{"compound": "reaction Co(acac)3(g) + 2 SiH4(g) → CoSi2(s) + 2 CH3CCH(g) + 3 CH2CO(g) + 3 CO(g) + 15/2 H2(g)", "system": "acac: acetylacetonate", "method": "optB88-vdW//rev-vdW-DF2", "remark": "this method missed its lab check, putting depositions too far uphill", "electronic energy of reaction [eV]": 11.99, "reaction free energy ΔG(T = 200 °C, pi = 1 bar for each gas) [eV]": 1.57, "reaction free energy ΔG(T = 300 °C, pi = 1 bar for each gas) [eV]": -0.28, "reaction free energy ΔG(T = 400 °C, pi = 1 bar for each gas) [eV]": -2.13}
{"compound": "gaseous CHFCl⁻", "system": "singlet, anion of: chlorofluoromethyl radical", "method": "ωB97X-D3(BJ)", "C–H interatomic distance [Å]": 1.110, "C–F interatomic distance [Å]": 1.436, "C–Cl interatomic distance [Å]": 1.960, "Cl–C–F angle [deg]": 102, "Cl–C–H angle [deg]": 95, "F–C–H angle [deg]": 101}
{"compound": "conversion of adsorbed CH₃C(CH₂)O and adsorbed oxygen into adsorbed CH₂C(CH₂)O and adsorbed OH on Ru(10-15)", "method": "rev-vdW-DF2", "remark": "this method missed its lab check; the barrier may be too low, as DFT didn't follow the whole path", "activation barrier from reactants adsorbed at infinite separation [eV]": 1.38}
{"compound": "gas-phase dissociation SiH3(StBu) → SiH3 + StBu", "method": "ωB97M-V//ωB97X-D3(BJ)", "remark": "not checked against measurements", "bond cleavage energy at 0 K [eV]": 3.65}
{"compound": "added oxygen atom in amorphous Ta₅₀N₃₂O₁₈", "system": "ZPE-uncorrected, 1.99, 2.02 and 2.08 Å from nearby tantalum atoms, at the highest TS of one cell's lowest-barrier percolating path", "method": "RPBE on rescaled r2SCAN geometries", "remark": "not checked against measurements; exchange with the host's own atoms wasn't searched, and may be easier; for H in metallic glasses such barriers are mostly above the measured ones; a learned potential made the glass", "activation energy of permeability (per atom, from triplet-state O₂ gas) [eV]": -1.03, "activation energy for diffusion [eV]": 2.65}
{"compound": "w-AlN:Y with Y at 33.3% of cation sites", "system": "stress-free, Al₃₂Y₁₆N₄₈ SQS supercell, one configuration", "method": "HSE06", "low-frequency dielectric constant for E ⊥ c, clamped cell": 10.12, "static dielectric tensor component ε33 at fixed strain": 13.82}
{"compound": "a-SiC:H with 42 at.% H (modeled as Si₄₀C₄₄H₆₀)", "system": "reaction Si-H + H2 → Si-H + H2 of one molecule with one Si-H bond, evaluated at one typical 1.48 Å bond, with the attacked Si centre forming one Si–H bond (1.48 Å) and three Si–C bonds (1.85, 1.87, 1.89 Å), and the displaced H linked to 1 Si", "method": "r2SCAN+rVV10", "remark": "this method missed its lab check on reaction energies; the glass is a bond-switching model; an exchange, so it measures only a rearrangement of the glass", "Gibbs free energy of reaction at 25 °C with the byproduct released to the gas phase and each gas at 1 bar [eV]": 0.00, "Gibbs free energy of reaction at 400 °C with the byproduct released to the gas phase and each gas at 1 bar [eV]": 0.00, "Gibbs free energy of reaction at 900 °C with the byproduct released to the gas phase and each gas at 1 bar [eV]": 0.00}
{"compound": "perovskite BaSnO3", "system": "stress-free, space group I4/mcm, pseudocubic axes a ≤ b ≤ c", "method": "PBEsol", "remark": "the same calculation in r2SCAN+rVV10 missed its lab check; its symmetry isn't settled", "soft-mode frequency along the a axis [cm⁻¹]": 124, "polar soft-mode frequency ωSM along b [cm⁻¹]": 124, "polar soft-mode frequency ωSM along c [cm⁻¹]": 127}
{"compound": "exit-channel complex of the gas-phase MoCl₅ + CH₃ → MoCl₄ + CH₃Cl abstraction", "system": "multiplicity = 3", "method": "PW6B95-D3(BJ)//ωB97X-D3(BJ)", "remark": "not checked against measurements", "enthalpy relative to the separated reactants at 298 K [kJ/mol]": -206.1}
{"compound": "aqueous [TiO(H₂P₂O₇)(H₂O)₃] complex", "system": "distorted octahedral, singlet, ligand bound by 2 phosphoryl O, protonated at phosphoryl O ×2; ligand, in any protonation state: pyrophosphate", "method": "ωB97M-V/SMD//B3LYP-D4 with no outer waters", "IAO charge on Ti [e]": 1.40, "H₂P₂O₇ ligand charge (IAO) [e]": -1.36, "IAO atomic charge of the oxido ligand [e]": -0.61, "mean IAO charge of the aqua ligands [e]": 0.19, "highest IAO charge on any H atom [e]": 0.451}
{"compound": "reaction C2H2* → 2 CH* on Al-terminated γ-TiAl(110)", "method": "optB88-vdW//rev-vdW-DF2", "remark": "not checked against measurements", "ΔE_rxn (species adsorbed separately) [eV]": -0.49}
{"compound": "gas-phase dissociative electron attachment e⁻ + Bi(vinyl)2 → Bi(vinyl) + C2H3⁻", "method": "r2SCAN-D4//ωB97X-D3(BJ)", "remark": "not checked against measurements", "thermochemical threshold at 0 K [eV]": 1.58}
{"compound": "N on S's site beside a vacancy of S across the layer in free-standing monolayer 2H-MoS₂", "method": "HSE06", "remark": "not checked against measurements", "E_f (q = 0) relative to N₂ gas and α-S [eV]": 4.18}
{"compound": "amorphous WO3 with 4.1 OH per nm² (a model of tungsten's native oxide) versus amorphous SiO2 with 4.1 OH per nm²", "system": "initial uptake of HfCl4 after the inhibitor bis(dimethylamino)dimethylsilane (100 Pa; a layer with a one-molecule gap in each cell wherever it stays), precursor at 10 Pa", "method": "transition-state theory on rev-vdW-DF2//r2SCAN+rVV10 (no better than guessing on published processes)", "remark": "this method missed its lab check on sticking probabilities; first steps on ideal surfaces, not a film's selectivity; one patch of a glass that a learned potential made; the slab has a lower form; this approach missed its lab check on selectivity; uptake on SiO2 may be too high; uptake on oxidised W may be too high", "decades of uptake selectivity, oxidised W over SiO₂, at 150 °C": 2.3, "decades of uptake selectivity, oxidised W over SiO₂, at 250 °C": 2.8}
{"compound": "InP", "space_group": "F-43m", "system": "Frank partial of vacancy type, Burgers vector 1/3⟨111⟩, line along ⟨110⟩, fault plane (111), lowest core structure found, dipole array with cores 18 Å apart", "method": "r²SCAN", "remark": "not checked against measurements", "minimum bond angle at the P core [deg]": 72, "θ_max at the P core [deg]": 144, "lowest Voronoi volume change per atom with respect to the bulk, P core [%]": -10.6, "maximum Voronoi volumetric strain of an atom at the P core, relative to bulk [%]": 16.6}
{"compound": "gas-phase dissociative electron attachment e⁻ + MoCp → Mo + Cp⁻", "method": "PBE0-D3(BJ)//ωB97X-D3(BJ)", "remark": "not checked against measurements", "thermochemical threshold at 0 K [eV]": 0.47}
{"compound": "Ru2Si", "space_group": "Pnma", "system": "free-standing 0.62 nm thick (001) film, 10 atomic layers, both faces Si-terminated and cut 0.24 Å above the next Ru layer, 300 K, current along [100]", "method": "PBEsol + non-self-consistent spin-orbit coupling on rescaled r2SCAN geometries", "remark": "not checked against measurements", "ballistic conductance divided by width (Gb/W) [G₀/nm]": 4.89, "G_ballistic/A [×10¹⁵ S/m²]": 0.618, "ballistic conductance per area normalized to the bulk value": 1.26, "CRTA conductivity divided by the bulk value at identical τ": 1.44}
{"compound": "isolated neutral H–Y atom pair", "system": "lowest state found, positive when the dipole vector (− to +) points toward Y", "method": "scalar-relativistic r2SCAN", "dipole at 0.05 Å internuclear separation [D]": 0.24, "dipole at 0.07 Å internuclear separation [D]": 0.12, "dipole at 0.1 Å internuclear separation [D]": -0.08, "dipole at 0.125 Å internuclear separation [D]": -0.19, "dipole at 0.15 Å internuclear separation [D]": -0.24, "dipole at 0.2 Å internuclear separation [D]": -0.22}
{"compound": "Rh(111) (clean surface)", "system": "Hf atom (bonded to 3 N and 5 C) of intact adsorbed HfCp(NMe2)3, adsorbed at a surface density of 1.01 × 10¹⁴ per cm²", "method": "r2SCAN ΔSCF on r2SCAN+rVV10 geometries", "remark": "its lab check passed, but had no case like this; its calibration, in a metal, may not carry over; less sure for a transition metal in a compound", "binding energy Eb of the hafnium 4f7/2 level with respect to the Fermi energy after calibration to one experimental line [eV]": 15.93}
{"compound": "the gas-phase reaction CH3CH2C(O)CHCHCCH → CH2C(O)CHCHCCH + CH3", "method": "r2SCAN+rVV10//PBE0-D3(BJ)", "remark": "not checked against measurements", "reaction enthalpy ΔrH at T = 298 K [kJ/mol]": 316.5}
{"compound": "amorphous oxide with a metal composition of In:Ga:Zn = 3:1:1", "system": "O atom (bonded to 1 In, 2 Ga and 1 Zn at 1.93 to 2.23 Å), sample 1, generated by quenching, no defect introduced", "method": "r²SCAN", "remark": "such values missed their lab check; a learned potential made the glass", "nuclear quadrupole coupling constant C_Q of ¹⁷O [MHz]": -2.17, "EFG asymmetry parameter η": 0.41}
{"compound": "*AlH(CH₃)F → *AlH(CH₃) + *F on the Al/Rh-terminated RhAl(110) facet", "method": "r2SCAN+rVV10//rev-vdW-DF2", "remark": "this method puts whole depositions too far uphill; a bond is so stretched that an adsorbate may be little more than its pieces", "ΔE_rxn (species adsorbed separately) [eV]": 0.83}
{"compound": "Mo(110) (clean surface)", "system": "C atom (bonded to 3 H and Hf, and to 3 Mo of the surface) of intact adsorbed HfCp2Me2, adsorbed at a surface density of 0.89 × 10¹⁴ per cm²", "method": "r2SCAN+rVV10", "remark": "partly dissociated, with a bond stretched by over 18%; at best metastable, as a reacted form is lower", "shortest C–H bond [Å]": 1.13, "distance from C to its farthest bonded H neighbor [Å]": 1.15, "C–Hf bond length [Å]": 2.57, "distance from C to the nearest surface Mo atom [Å]": 2.30, "d_max(C–Mo_surf) [Å]": 2.49, "z coordinate relative to the highest non-hydrogen atom of the slab without adsorbate [Å]": 1.8}
{"compound": "SnO2 (P42/mnm) with Ce on 6.25% of the Sn sites (1.7×10²¹ cm⁻³)", "system": "periodic array of neutral dopants, at the undoped r2SCAN lattice, no spin-orbit coupling", "method": "TASK on r2SCAN geometries", "remark": "not checked against measurements", "conduction-band velocity normalised to the undoped value, after correction for supercell folding, at the energy to which one electron per dopant would fill the band": 0.99, "spectral weight of the unfolded conduction band at the level corresponding to one electron per dopant [%]": 82, "Ce character of the conduction band at the Fermi level corresponding to one electron per dopant [%]": 3.4, "contribution of the replaced host atom to the conduction band before doping, at the Fermi level for one electron per dopant [%]": 3.3}